Calculated properties

We ran DD-r2SCANH with spin-orbit coupling on Ga3LaBaO7 (space group Cmm2) and found that its offset of the lowest direct gap above the band gap computed with DD-r²SCANH is 0.00 eV.
When a (110) slab of Ta12LuGd3O36 (space group Cm) is calculated with DFT (r2SCAN), the γ_surf is 1.3 J m-2.
When CaCu3Sn4O12 (space group Im-3) is calculated with r2SCAN+U (on a learned potential's structures, which DFT didn't relax again where its forces were small, with any size correction from that potential's own relaxations), the 3D percolation barrier for vacancy-mediated O migration is 0.83 eV.
When AlHg17Mg18S36 (space group C2) is calculated with r2SCANh, the calculated Eg is 0.0 eV.
We ran DFT (r2SCAN) on GaZn2Zr (space group P4/mmm) and found that its K0 is 112 GPa.
We ran r2SCAN+rVV10 on Sn3MgCu2S8 (space group R-3m) and found that its density is 4.52 g/cm^3, its E_hull (compound itself excluded from the hull) is -24 meV/atom and its cohesive energy is 3.90 eV atom⁻¹. Measurements on Sn3MgCu2S8 (cubic, Fd-3m) find a density of 4.49 g/cm³ (powder, calculated from lattice parameters, X-ray).
When AlTc2Zr3 (space group P-3m1) is calculated with DFT (r2SCAN), the area-averaged γ of the equilibrium crystal shape (ECS) is 2.17 J m-2, the fractional area of the dominant set of symmetry-equivalent faces on the Wulff polyhedron is 25.5 %, the flatness of the equilibrium crystal habit is 1, the elongation of the equilibrium morphology is 1.06, the sphericity Ψ of the equilibrium particle shape is 0.97 and the formation energy of a 5 nm nanoparticle is -0.190 eV atom⁻¹.
When a (10-12) slab of GaCuHf (space group P6_3/mmc) is calculated with DFT (r2SCAN), the γ_surf is 1.7 J m-2.
When Cs2RbYCl6 (space group Fm-3m) is calculated with an estimate of Ce³⁺'s light (r2SCAN+U ΔSCF and a learned potential's force constants), the Ce(III) luminescence Stokes shift (est.) is 0.12 eV and the estimated spectral width of each of the two luminescence bands of trivalent cerium at room temperature is 135 meV.
We ran DFT (r2SCAN) on LiTiCoSi (space group F-43m) and found that its magnetization M is 0.0 μ_B/atom.
When a (10-14) slab of VTiC2 (space group R-3m) (sites: 1) is calculated with RPA, on RPBE's structures, the ΔE_H* (RPA) is 0.00 eV.
When AlMgSc3 (space group Cmcm) is calculated with DFT (r2SCAN), the magnetization M is 0.2 μ_B/atom.